{"compound": "Pt3TeSe5", "space_group": "Cm, #8", "system": "neutral Se monovacancy (site 4 of 5), periodic cell with 27 atoms", "method": "PBE+D3(BJ)", "mean outward shift of the defect site's first shell of neighbours [Å]": 0.062, "largest shift of a host atom [Å]": 0.199}
{"compound": "HfTiSi2", "space_group": "Pmc2_1, #26", "system": "Mn substitutional on Ti, 1-in-8 replacement", "method": "r²SCAN+rVV10", "density of states within about 0.4 eV of the Fermi level [states/eV per atom]": 0.356, "spin polarisation near the Fermi level [%]": 7.70, "net spin moment of the cell [μB]": 3.31, "largest spin moment on one atom [μB]": 3.500}
{"compound": "(10-10) indium metal surface", "space_group": "P6_3/mmc, #194", "system": "thickness t = 14.5 Å", "method": "GGA-PBEsol", "surface energy [J/m²]": 0.41, "experiment": "In (I4/mmm): mean surface energy = 0.63 J/m² (generally measured just below melting point)"}
{"compound": "GaAl3PSb2As", "space_group": "Pm", "system": "Sn substituting for Sb (next to 4 Al), 1 in 8", "method": "PET-OMat-S (machine-learned potential)", "substitution energy [eV]": 1.03}
{"compound": "β-Ge3N4", "space_group": "P63/m", "system": "neutral Ge vacancy, 28-atom cell", "method": "GGA-PBE", "net spin moment of the cell [μB]": 4, "largest spin moment on one atom [μB]": 1.006}
{"compound": "In2GaAlAs3P", "space_group": "Pmm2, #25", "method": "GGA-PBE", "shear modulus (Hill average) [GPa]": 33.14, "Young's modulus (Hill average) [GPa]": 83.67, "energy of mixing from In2GaAlAs4 and In2GaAlP4 in the Pmm2 structure [meV/atom]": 9.291, "Poisson's ratio (Hill average)": 0.262, "Vickers hardness (empirical estimate) [GPa]": 5.005, "longitudinal speed of sound in a polycrystal [km/s]": 4.675}
{"compound": "Ti2TaVSi4", "space_group": "Pmmm, #47", "method": "GGA-PBEsol", "volume [Å³ per atom]": 14.1}
{"compound": "Be2Si2As3P", "space_group": "Pm, #6", "system": "Sb substitutional on Si (next to 2 As and 2 P), 1-in-8 replacement", "method": "RPBE", "remark": "doubtful: it includes the strain energy of another functional's geometry", "substitution energy [eV]": 1.12}
{"compound": "NbWTe4", "space_group": "P-6m2, #187", "method": "rev-vdW-DF2", "lattice constant a [Å]": 3.600, "lattice constant c [Å]": 13.90}
{"compound": "CaTi4P6O24", "space_group": "R-3, #148", "system": "neutral Ti monovacancy (site 1 of 2), periodic cell with 35 atoms", "method": "r²SCAN", "net spin moment of the cell [μB]": 4, "largest spin moment on one atom [μB]": 0.555}
{"compound": "Ge2SbGaTe5", "space_group": "P3m1", "system": "neutral Te vacancy (next to 3 Ga and 3 Ge), 36-atom cell", "method": "LDA", "density of states within about 0.4 eV of the Fermi level [states/eV per atom]": 0.297}
{"compound": "CsRb3Ba4I12", "space_group": "Pm, #6", "method": "PET-MAD-S 1.6 (machine-learned potential)", "formation energy [eV per atom]": -2.12}
{"compound": "Ca3BN3", "space_group": "P4/mmm", "system": "neutral N vacancy (5-fold site), 28-atom cell", "method": "PBE+D4", "remark": "doubtful", "net spin moment of the cell [μB]": 1}
{"compound": "(10-10) TaW2N3 surface", "space_group": "P-62c, #190", "system": "thickness t = 4.3 Å", "method": "GGA-PBEsol", "work function [eV]": 4.09}
{"compound": "Fe3Co2Ni", "space_group": "P4/mmm, #123", "method": "WC", "density of states within about 0.4 eV of the Fermi level [states/eV per atom]": 1.027, "spin polarisation near the Fermi level [%]": -68.62, "largest spin moment on one atom [μB]": 2.731}
{"compound": "Si8C7Ge", "space_group": "Pm, #6", "system": "P substitutional on Si (site 8 of 8), 12.5% P-doped", "method": "GGA-PBE", "remark": "doubtful", "density of states within about 0.4 eV of the Fermi level [states/eV per atom]": 0.168}
{"compound": "Au3Ag3Sn2", "space_group": "Amm2, #38", "system": "In substitutional on Au (site 2 of 2), 1-in-12 replacement", "method": "AM05", "remark": "doubtful", "density of states within about 0.4 eV of the Fermi level [states/eV per atom]": 0.327}
{"compound": "Bi2Sb2S3Te3", "space_group": "Cm, #8", "system": "neutral antisite Te on the Sb sublattice (site 1 of 2), 30-atom supercell, referenced to the pure elements", "method": "MACE-MPA-0+D3(BJ) (machine-learned potential)", "formation energy [eV]": 0.83}
{"compound": "(110) K2HgO2 surface", "space_group": "I4/mmm, #139", "system": "thickness t = 8.3 Å", "method": "HSE06@PBE", "calculated band gap [eV]": 3.80}
{"compound": "TaWN2", "space_group": "Pmm2", "system": "As substituting for N (next to 6 Ta), 1 in 12", "method": "GGA-PBEsol", "remark": "doubtful: it includes the strain energy of another functional's geometry", "substitution energy [eV]": 5.07}
{"compound": "Ag2BC", "space_group": "P-6m2, #187", "method": "r²SCAN", "density [g/cm³]": 7.416, "mean distance to the nearest neighbour [Å]": 2.055, "mean distance from B to its 2 nearest neighbours [Å]": 1.426, "mean distance from C to its 2 nearest neighbours [Å]": 1.426}
{"compound": "Cd2TiSnO6", "space_group": "R3, #146", "system": "Sb substitutional on Cd (site 1 of 2), 1-in-8 replacement", "method": "r²SCAN", "remark": "doubtful", "substitution energy [eV]": 2.06}
{"compound": "Sn3SSe5", "system": "neutral Se monovacancy (site 2 of 5) in a sheet, periodic cell with 27 atoms", "method": "PBE+D3(BJ)", "remark": "doubtful", "ionization energy [eV]": 4.86}
{"compound": "Ag2Al5", "space_group": "R-3m, #166", "method": "GGA-PBEsol", "density of states within about 0.4 eV of the Fermi level [states/eV per atom]": 0.358}